Computed values

Formula & Space group & System & Theory & Remark & Result \\
\hline
Al-Sc compound Al3Sc & - & open step edge parallel to [11-2] between (111) terraces, L12 structure, unreconstructed, one layer high, from the vicinal (132) surface with terraces 5.8 Å wide, second lowest-energy edge termination in PBEsol at midway chemical potentials, whose least coordinated atom is Al with 6 neighbours, with 0.33 fewer Sc atoms per period than the crystal and its terraces would have & r2SCAN+rVV10 on rescaled PBEsol geometries & rough, as it depends on the slab's thickness; such dipoles came out smaller than the few measured ones & electric dipole moment of one repeat length of step (positive for work function change ΔΦ < 0) -0.079 D \\
gaseous HF & - & name: hydrogen fluoride & PBE0-D3(BJ)//ωB97X-D3(BJ) & - & vertical ionisation energy (VIE) 16.06 eV \\
beta-Ga2O3 & - & C interstitial, charge +3, spin 1/2, about Cs symmetry, nucleus: C with 3 O at 1.35 to 1.37 Å, part of the defect and with the most spin & HSE06 & this charge is never the stable one & smallest-magnitude principal value of the ¹³C hyperfine tensor 270 MHz; intermediate-magnitude principal value of the ¹³C hyperfine tensor 271 MHz; largest-magnitude principal component of the carbon-13 HFC tensor 464 MHz; core contribution to A_iso(¹³C) -67.6 MHz \\
gas-phase reaction RuH2(PF3)4 → RuH2(PF3)3 + PF3 & - & - & RPBE//PBE0-D3(BJ) & the same calculation in ωB97M-V missed its lab check & enthalpy of reaction at 298 K 124.0 kJ mol⁻¹ \\
the product complex of the gas-phase protolysis Ir(acac)(CO)2 + N2H4 → Ir(NH2NH)(CO)2 + Hacac & - & singlet; Hacac: acetylacetone (enol), acac: acetylacetonate & ωB97X-D3(BJ) & - & relative entropy at 298 K and 1 bar (vs. separated reactants) -149.9 J/(mol K); length of the additional O-H bond between the two reactants 1.60 Å; Mayer bond order of the extra oxygen–hydrogen bond connecting the two reactant fragments 0.16; net Hirshfeld charge on the first reactant moiety -0.17 e \\
orthorhombic rhodium silicide (RhSi) & Pnma & freestanding 0.32 nm (001) film, 4 atomic layers, both faces Si-terminated and cut 0.93 Å above the next Rh layer, 300 K, current along [100] & RPBE on rescaled r2SCAN geometries & not checked against measurements; the relaxation wasn't fully converged; functionals differ widely on its moments & ballistic conductance normalised to width 3.68 G₀/nm; ballistic conductance per unit area 0.884 ×10¹⁵ S/m²; area-normalized ballistic conductance relative to bulk 7.64; σ/σ_bulk in the constant relaxation time approximation with τ = τ_bulk 12.9; majority-spin ballistic conductance fraction G_maj/(G_maj + G_min) 57 % \\
one calcium atom on an unsupported, defect-free monolayer of GaSe & - & - & r2SCAN+rVV10 & not checked against measurements & through-plane migration barrier across the sheet from the landing site 1.45 eV \\
clean (110) surface of RuAl & - & C atom (bonded to 2 H and 2 C; C-C 1.48 to 1.52 Å) of intact adsorbed Ru(EtCp)2, coverage 1.00 per nm² & RPBE ΔSCF on r2SCAN+rVV10 geometries & not checked against measurements; partly dissociated, with a bond stretched by over 18%; at best metastable, as a reacted form is lower & core-level C 1s binding-energy shift (relative to C bonded to 2 H and 2 C in gaseous Ru(EtCp)2, after adding the adsorbate-free surface's work function) -0.67 eV \\